First-principles data

[r2SCAN + a Boltzmann size-effect model] CrB-type NbB (space group Cmcm), (011) top surface, current in that plane and perpendicular to [100], single crystal with fully diffuse surfaces (remark: not checked against measurements; its bulk resistivity comes from a calculation that missed its lab check): line resistivity at 295 K (5 nm CD, aspect ratio 1) = 32.3 μΩ·cm, line resistivity at 295 K (10 nm CD, aspect ratio 1) = 20.6 μΩ·cm, line resistivity at 295 K (20 nm CD, aspect ratio 1) = 14.5 μΩ·cm
[r2SCAN + a Boltzmann size-effect model] CuS2 (space group Pnnm), (101) top surface, current along [010], single crystal with fully diffuse surfaces (remark: not checked against measurements; its bulk resistivity comes from a calculation that missed its lab check): line resistivity at 295 K (5 nm CD, aspect ratio 1) = 48.6 μΩ·cm, line resistivity at 295 K (10 nm CD, aspect ratio 1) = 37.2 μΩ·cm, line resistivity at 295 K (20 nm CD, aspect ratio 1) = 31.5 μΩ·cm
[r2SCAN + a Boltzmann size-effect model] D023 Al3Zr (space group I4/mmm), (001) top surface, current along [100], single crystal with fully diffuse surfaces, D023 structure (remark: not checked against measurements; its bulk resistivity comes from a calculation that missed its lab check): line resistivity at 295 K (5 nm CD, aspect ratio 1) = 40.0 μΩ·cm, line resistivity at 295 K (10 nm CD, aspect ratio 1) = 24.1 μΩ·cm, line resistivity at 295 K (20 nm CD, aspect ratio 1) = 16.0 μΩ·cm
[r2SCAN + spin-orbit coupling + a Boltzmann size-effect model] AgAuZn2 (space group Fm-3m), averaged over orientations, single crystal with fully diffuse surfaces (remark: not checked against measurements; its bulk resistivity comes from a calculation that missed its lab check): line resistivity at 295 K (5 nm CD, aspect ratio 1) = 23.9 μΩ·cm, line resistivity at 295 K (10 nm CD, aspect ratio 1) = 15.4 μΩ·cm, line resistivity at 295 K (20 nm CD, aspect ratio 1) = 11.1 μΩ·cm, line resistivity at 295 K (50 nm CD, aspect ratio 1) = 8.61 μΩ·cm
[PBEsol + a Boltzmann size-effect model] B19 MoRh (space group Pmma), (110) top surface, current in that plane and perpendicular to [001], single crystal with fully diffuse surfaces (remark: not checked against measurements; its bulk resistivity comes from a calculation that missed its lab check; the lattice has imaginary phonons at 295 K in one or more functionals): line resistivity at 295 K (5 nm CD, aspect ratio 1) = 23.5 μΩ·cm, line resistivity at 295 K (10 nm CD, aspect ratio 1) = 17.1 μΩ·cm, line resistivity at 295 K (20 nm CD, aspect ratio 1) = 13.9 μΩ·cm
[r2SCAN + a Boltzmann size-effect model] LuRh3B2 (space group P6/mmm), (10-10) top surface, current in that plane and perpendicular to [0001], single crystal with fully diffuse surfaces (remark: not checked against measurements; its bulk resistivity comes from a calculation that missed its lab check): line resistivity at 295 K (5 nm CD, aspect ratio 1) = 174 μΩ·cm, line resistivity at 295 K (10 nm CD, aspect ratio 1) = 130 μΩ·cm, line resistivity at 295 K (20 nm CD, aspect ratio 1) = 108 μΩ·cm
[RPBE + a Boltzmann size-effect model] B1 NbC, averaged over orientations, single crystal with fully diffuse surfaces (remark: not checked against measurements; its bulk resistivity comes from a calculation that missed its lab check): line resistivity at 295 K (5 nm CD, aspect ratio 1) = 36.6 μΩ·cm, line resistivity at 295 K (10 nm CD, aspect ratio 1) = 29.1 μΩ·cm, line resistivity at 295 K (20 nm CD, aspect ratio 1) = 25.6 μΩ·cm, line resistivity at 295 K (50 nm CD, aspect ratio 1) = 23.7 μΩ·cm
[r2SCAN + a Boltzmann size-effect model] WRh3 (space group P63/mmc), (0001) top surface, current along [11-20], single crystal with fully diffuse surfaces (remark: not checked against measurements; its bulk resistivity comes from a calculation that missed its lab check): line resistivity at 295 K (5 nm CD, aspect ratio 1) = 46.4 μΩ·cm, line resistivity at 295 K (10 nm CD, aspect ratio 1) = 34.8 μΩ·cm, line resistivity at 295 K (20 nm CD, aspect ratio 1) = 28.8 μΩ·cm
[r2SCAN + a Boltzmann size-effect model] Cu3Au-type TaIr3, (111) top surface, current along [10-1], single crystal with fully diffuse surfaces (remark: not checked against measurements; its bulk resistivity comes from a calculation that missed its lab check): line resistivity at 295 K (5 nm CD, aspect ratio 1) = 35.9 μΩ·cm, line resistivity at 295 K (10 nm CD, aspect ratio 1) = 22.0 μΩ·cm, line resistivity at 295 K (20 nm CD, aspect ratio 1) = 14.9 μΩ·cm
[r2SCAN + a Boltzmann size-effect model] Mg2Rh (space group I4/mmm), (101) top surface, current in that plane and perpendicular to [010], single crystal with fully diffuse surfaces (remark: not checked against measurements; its bulk resistivity comes from a calculation that missed its lab check): line resistivity at 295 K (5 nm CD, aspect ratio 1) = 24.6 μΩ·cm, line resistivity at 295 K (10 nm CD, aspect ratio 1) = 14.7 μΩ·cm, line resistivity at 295 K (20 nm CD, aspect ratio 1) = 9.69 μΩ·cm
[RPBE + a Boltzmann size-effect model] α-Ti (space group P63/mmc), averaged over orientations, single crystal with fully diffuse surfaces (remark: not checked against measurements; the lattice has imaginary phonons at 295 K in one or more functionals): line resistivity at 295 K (5 nm CD, aspect ratio 1) = 68.3 μΩ·cm, line resistivity at 295 K (10 nm CD, aspect ratio 1) = 56.2 μΩ·cm, line resistivity at 295 K (20 nm CD, aspect ratio 1) = 50.4 μΩ·cm, line resistivity at 295 K (50 nm CD, aspect ratio 1) = 47.1 μΩ·cm
[r2SCAN + a Boltzmann size-effect model] LiPd (space group P-6m2), (11-20) top surface, current along [0001], single crystal with fully diffuse surfaces (remark: not checked against measurements; its bulk resistivity comes from a calculation that missed its lab check): line resistivity at 295 K (5 nm CD, aspect ratio 1) = 95.7 μΩ·cm, line resistivity at 295 K (10 nm CD, aspect ratio 1) = 51.6 μΩ·cm, line resistivity at 295 K (20 nm CD, aspect ratio 1) = 29.4 μΩ·cm
[r2SCAN + a Boltzmann size-effect model] Zr2Al (space group I4/mcm), (001) top surface, current along [100], single crystal with fully diffuse surfaces (remark: not checked against measurements; its bulk resistivity comes from a calculation that missed its lab check): line resistivity at 295 K (5 nm CD, aspect ratio 1) = 78.7 μΩ·cm, line resistivity at 295 K (10 nm CD, aspect ratio 1) = 64.8 μΩ·cm, line resistivity at 295 K (20 nm CD, aspect ratio 1) = 58.2 μΩ·cm
[r2SCAN + a Boltzmann size-effect model] cuprostibite (Cu2Sb), averaged over orientations, single crystal with fully diffuse surfaces (remark: not checked against measurements; its bulk resistivity comes from a calculation that missed its lab check): line resistivity at 295 K (5 nm CD, aspect ratio 1) = 32.6 μΩ·cm, line resistivity at 295 K (10 nm CD, aspect ratio 1) = 20.9 μΩ·cm, line resistivity at 295 K (20 nm CD, aspect ratio 1) = 15.0 μΩ·cm, line resistivity at 295 K (50 nm CD, aspect ratio 1) = 11.5 μΩ·cm
[r2SCAN + a Boltzmann size-effect model] face-centered cubic Li, (001) top surface, current in that plane and perpendicular to [110], single crystal with fully diffuse surfaces (remark: not checked against measurements): line resistivity at 295 K (5 nm CD, aspect ratio 1) = 26.5 μΩ·cm, line resistivity at 295 K (10 nm CD, aspect ratio 1) = 17.8 μΩ·cm, line resistivity at 295 K (20 nm CD, aspect ratio 1) = 13.3 μΩ·cm
[PBEsol + a Boltzmann size-effect model] SrNi3Ge2 (space group P63/mmc), averaged over orientations, single crystal with fully diffuse surfaces (remark: not checked against measurements; its bulk resistivity comes from a calculation that missed its lab check): line resistivity at 295 K (5 nm CD, aspect ratio 1) = 157 μΩ·cm, line resistivity at 295 K (10 nm CD, aspect ratio 1) = 108 μΩ·cm, line resistivity at 295 K (20 nm CD, aspect ratio 1) = 82.7 μΩ·cm, line resistivity at 295 K (50 nm CD, aspect ratio 1) = 68.0 μΩ·cm
[PBEsol + a Boltzmann size-effect model] L12 MgAg3 (space group Pm-3m), averaged over orientations, single crystal with fully diffuse surfaces (remark: not checked against measurements; its bulk resistivity comes from a calculation that missed its lab check): line resistivity at 295 K (5 nm CD, aspect ratio 1) = 20.0 μΩ·cm, line resistivity at 295 K (10 nm CD, aspect ratio 1) = 11.5 μΩ·cm, line resistivity at 295 K (20 nm CD, aspect ratio 1) = 7.16 μΩ·cm, line resistivity at 295 K (50 nm CD, aspect ratio 1) = 4.55 μΩ·cm
[r2SCAN + spin-orbit coupling + a Boltzmann size-effect model] LuPdIn (space group P-62m), averaged over orientations, single crystal with fully diffuse surfaces (remark: not checked against measurements; its bulk resistivity comes from a calculation that missed its lab check): line resistivity at 295 K (5 nm CD, aspect ratio 1) = 90.4 μΩ·cm, line resistivity at 295 K (10 nm CD, aspect ratio 1) = 68.4 μΩ·cm, line resistivity at 295 K (20 nm CD, aspect ratio 1) = 57.3 μΩ·cm, line resistivity at 295 K (50 nm CD, aspect ratio 1) = 51.0 μΩ·cm
[r2SCAN + a Boltzmann size-effect model] hcp Pb (space group P63/mmc), (11-20) top surface, current in that plane and perpendicular to [0001], single crystal with fully diffuse surfaces (remark: not checked against measurements; the phonons aren't converged; the lattice has imaginary phonons at 295 K in one or more functionals): line resistivity at 295 K (5 nm CD, aspect ratio 1) = 43.5 μΩ·cm, line resistivity at 295 K (10 nm CD, aspect ratio 1) = 35.3 μΩ·cm, line resistivity at 295 K (20 nm CD, aspect ratio 1) = 31.3 μΩ·cm
[r2SCAN + a Boltzmann size-effect model] B19 MoPt, (111) top surface, current in that plane and perpendicular to [1-10], single crystal with fully diffuse surfaces (remark: not checked against measurements; its bulk resistivity comes from a calculation that missed its lab check): line resistivity at 295 K (5 nm CD, aspect ratio 1) = 68.6 μΩ·cm, line resistivity at 295 K (10 nm CD, aspect ratio 1) = 48.8 μΩ·cm, line resistivity at 295 K (20 nm CD, aspect ratio 1) = 38.7 μΩ·cm
[r2SCAN + a Boltzmann size-effect model] LuOs2Si2 (space group I4/mmm), (100) top surface, current in that plane and perpendicular to [010], single crystal with fully diffuse surfaces (remark: not checked against measurements; its bulk resistivity comes from a calculation that missed its lab check): line resistivity at 295 K (5 nm CD, aspect ratio 1) = 32.8 μΩ·cm, line resistivity at 295 K (10 nm CD, aspect ratio 1) = 24.7 μΩ·cm, line resistivity at 295 K (20 nm CD, aspect ratio 1) = 20.8 μΩ·cm
[r2SCAN + a Boltzmann size-effect model] CaPt5 (space group P6/mmm), (10-11) top surface, current along [-12-10], single crystal with fully diffuse surfaces (remark: not checked against measurements; its bulk resistivity comes from a calculation that missed its lab check): line resistivity at 295 K (5 nm CD, aspect ratio 1) = 44.1 μΩ·cm, line resistivity at 295 K (10 nm CD, aspect ratio 1) = 32.5 μΩ·cm, line resistivity at 295 K (20 nm CD, aspect ratio 1) = 26.4 μΩ·cm
[r2SCAN + a Boltzmann size-effect model] YPd2Si2 (space group I4/mmm), (110) top surface, current in that plane and perpendicular to [1-11], single crystal with fully diffuse surfaces (remark: not checked against measurements; its bulk resistivity comes from a calculation that missed its lab check): line resistivity at 295 K (5 nm CD, aspect ratio 1) = 45.1 μΩ·cm, line resistivity at 295 K (10 nm CD, aspect ratio 1) = 31.1 μΩ·cm, line resistivity at 295 K (20 nm CD, aspect ratio 1) = 24.0 μΩ·cm
[r2SCAN + spin-orbit coupling + a Boltzmann size-effect model] B2 RhBe, averaged over orientations, single crystal with fully diffuse surfaces (remark: not checked against measurements; its bulk resistivity comes from a calculation that missed its lab check): line resistivity at 295 K (5 nm CD, aspect ratio 1) = 17.4 μΩ·cm, line resistivity at 295 K (10 nm CD, aspect ratio 1) = 11.8 μΩ·cm, line resistivity at 295 K (20 nm CD, aspect ratio 1) = 9.05 μΩ·cm, line resistivity at 295 K (50 nm CD, aspect ratio 1) = 7.45 μΩ·cm
[RPBE + a Boltzmann size-effect model] L10 CuAu (space group P4/mmm), (101) top surface, current along [010], single crystal with fully diffuse surfaces (remark: not checked against measurements; its bulk resistivity comes from a calculation that missed its lab check; the lattice has imaginary phonons at 295 K in one or more functionals): line resistivity at 295 K (5 nm CD, aspect ratio 1) = 17.0 μΩ·cm, line resistivity at 295 K (10 nm CD, aspect ratio 1) = 10.7 μΩ·cm, line resistivity at 295 K (20 nm CD, aspect ratio 1) = 7.17 μΩ·cm
[r2SCAN + a Boltzmann size-effect model] B31 NiSi, averaged over orientations, single crystal with fully diffuse surfaces (remark: not checked against measurements; its bulk resistivity comes from a calculation that missed its lab check): line resistivity at 295 K (5 nm CD, aspect ratio 1) = 34.5 μΩ·cm, line resistivity at 295 K (10 nm CD, aspect ratio 1) = 21.7 μΩ·cm, line resistivity at 295 K (20 nm CD, aspect ratio 1) = 15.2 μΩ·cm, line resistivity at 295 K (50 nm CD, aspect ratio 1) = 11.4 μΩ·cm
[r2SCAN + a Boltzmann size-effect model] CaAg (space group Cmcm), (010) top surface, current along [100], single crystal with fully diffuse surfaces (remark: not checked against measurements; its bulk resistivity comes from a calculation that missed its lab check): line resistivity at 295 K (5 nm CD, aspect ratio 1) = 38.0 μΩ·cm, line resistivity at 295 K (10 nm CD, aspect ratio 1) = 26.6 μΩ·cm, line resistivity at 295 K (20 nm CD, aspect ratio 1) = 20.7 μΩ·cm
[r2SCAN + a Boltzmann size-effect model] LiIr (space group P-6m2), (0001) top surface, current in that plane and perpendicular to [11-20], single crystal with fully diffuse surfaces (remark: not checked against measurements; its bulk resistivity comes from a calculation that missed its lab check): line resistivity at 295 K (5 nm CD, aspect ratio 1) = 13.8 μΩ·cm, line resistivity at 295 K (10 nm CD, aspect ratio 1) = 9.93 μΩ·cm, line resistivity at 295 K (20 nm CD, aspect ratio 1) = 8.05 μΩ·cm
[r2SCAN + a Boltzmann size-effect model] D022 HfGa3, (001) top surface, current in that plane and perpendicular to [100], single crystal with fully diffuse surfaces (remark: not checked against measurements; its bulk resistivity comes from a calculation that missed its lab check): line resistivity at 295 K (5 nm CD, aspect ratio 1) = 45.9 μΩ·cm, line resistivity at 295 K (10 nm CD, aspect ratio 1) = 28.2 μΩ·cm, line resistivity at 295 K (20 nm CD, aspect ratio 1) = 19.2 μΩ·cm
[r2SCAN + a Boltzmann size-effect model] ScRu2 (space group P63/mmc), (11-20) top surface, current in that plane and perpendicular to [0001], single crystal with fully diffuse surfaces (remark: not checked against measurements; its bulk resistivity comes from a calculation that missed its lab check): line resistivity at 295 K (5 nm CD, aspect ratio 1) = 101 μΩ·cm, line resistivity at 295 K (10 nm CD, aspect ratio 1) = 86.9 μΩ·cm, line resistivity at 295 K (20 nm CD, aspect ratio 1) = 80.3 μΩ·cm
[r2SCAN + a Boltzmann size-effect model] Rh2Si (space group Pnma), (110) top surface, current in that plane and perpendicular to [1-10], single crystal with fully diffuse surfaces (remark: not checked against measurements; its bulk resistivity comes from a calculation that missed its lab check): line resistivity at 295 K (5 nm CD, aspect ratio 1) = 60.6 μΩ·cm, line resistivity at 295 K (10 nm CD, aspect ratio 1) = 51.0 μΩ·cm, line resistivity at 295 K (20 nm CD, aspect ratio 1) = 46.4 μΩ·cm
[r2SCAN + a Boltzmann size-effect model] delta-Ni3Sb, (011) top surface, current along [100], single crystal with fully diffuse surfaces, with the a axis shorter than b (remark: not checked against measurements; its bulk resistivity comes from a calculation that missed its lab check): line resistivity at 295 K (5 nm CD, aspect ratio 1) = 20.3 μΩ·cm, line resistivity at 295 K (10 nm CD, aspect ratio 1) = 14.4 μΩ·cm, line resistivity at 295 K (20 nm CD, aspect ratio 1) = 11.5 μΩ·cm